DFT results

DFT (r2SCAN) predicts that La$_3$MgIr in P-1 has an elastic modulus c$_{45}$ of -5.2 GPa, an elastic modulus c$_{46}$ of 1.9 GPa and an elastic modulus c$_{56}$ of -2.6 GPa.
DFT (r2SCAN) predicts that BaCu$_2$SiSeS$_3$ in P1 has an elastic modulus c$_{45}$ of 2.8 GPa, an elastic modulus c$_{46}$ of 2.0 GPa and an elastic modulus c$_{56}$ of 3.1 GPa.
DFT (r2SCAN) gives Ba3Pd2In4 in C2/m an elastic modulus c$_{44}$ of 20.4 GPa, an elastic modulus c$_{55}$ of 2.6 GPa, an elastic modulus c$_{66}$ of 15.0 GPa, an elastic modulus c$_{15}$ of -5.3 GPa, an elastic modulus c$_{25}$ of 8.2 GPa and an elastic modulus c$_{35}$ of -2.1 GPa.
r2SCAN+rVV10 predicts that Ba$_2$Bi$_2$S$_5$ in C2/m has an elastic modulus c$_{46}$ of -1.3 GPa.
r2SCAN+rVV10 gives BaYCuSe$_3$ in Cmcm an elastic modulus c$_{44}$ of 13.9 GPa, an elastic modulus c$_{55}$ of 31.5 GPa and an elastic modulus c$_{66}$ of 43.7 GPa.
r2SCAN+rVV10 gives C7H3CdNO4 in P21/c an elastic modulus c$_{11}$ of 44.1 GPa, an elastic modulus c$_{12}$ of 20.9 GPa, an elastic modulus c$_{13}$ of 11.0 GPa, an elastic modulus c$_{22}$ of 95.9 GPa, an elastic modulus c$_{23}$ of 26.0 GPa and an elastic modulus c$_{33}$ of 34.8 GPa.
r2SCAN+U gives Cu$_5$Mn$_2$(PO$_4$)$_4$(OH)$_2$ in P-1 an elastic modulus c$_{44}$ of 63.2 GPa, an elastic modulus c$_{55}$ of 58.2 GPa, an elastic modulus c$_{66}$ of 47.8 GPa, an elastic modulus c$_{14}$ of -11.4 GPa, an elastic modulus c$_{15}$ of -8.9 GPa and an elastic modulus c$_{16}$ of 17.7 GPa.
DFT (r2SCAN) gives tetrasodium orthosilicate in P-1 an elastic modulus c$_{24}$ of 9.3 GPa, an elastic modulus c$_{25}$ of 5.4 GPa, an elastic modulus c$_{26}$ of 3.8 GPa, an elastic modulus c$_{34}$ of -11.8 GPa, an elastic modulus c$_{35}$ of -1.1 GPa and an elastic modulus c$_{36}$ of 4.3 GPa.
DFT (r2SCAN) gives FeIr$_2$ in C2/m an elastic modulus c$_{44}$ of 135 GPa, an elastic modulus c$_{55}$ of 133 GPa, an elastic modulus c$_{66}$ of 107 GPa, an elastic modulus c$_{15}$ of -16.1 GPa, an elastic modulus c$_{25}$ of 14.4 GPa and an elastic modulus c$_{35}$ of 2.0 GPa.
DFT (r2SCAN) predicts that Mg3Pt2Zn2 in C2/m (remark: elastically unstable) has an elastic modulus c$_{11}$ of 205 GPa, an elastic modulus c$_{12}$ of 89.0 GPa, an elastic modulus c$_{13}$ of 49.9 GPa, an elastic modulus c$_{22}$ of 205 GPa, an elastic modulus c$_{23}$ of 49.8 GPa and an elastic modulus c$_{33}$ of 148 GPa.
r2SCAN+U gives BiWO$_4$ in Cmcm an elastic modulus c$_{11}$ of 455 GPa, an elastic modulus c$_{12}$ of 78.1 GPa, an elastic modulus c$_{13}$ of 106 GPa, an elastic modulus c$_{22}$ of 188 GPa, an elastic modulus c$_{23}$ of 62.6 GPa and an elastic modulus c$_{33}$ of 213 GPa.
r2SCAN+rVV10 gives La2C in Cmce (remark: elastically unstable) an elastic modulus c$_{11}$ of 89.7 GPa, an elastic modulus c$_{12}$ of 35.5 GPa, an elastic modulus c$_{13}$ of 8.9 GPa, an elastic modulus c$_{22}$ of 87.2 GPa, an elastic modulus c$_{23}$ of 14.7 GPa and an elastic modulus c$_{33}$ of 55.2 GPa.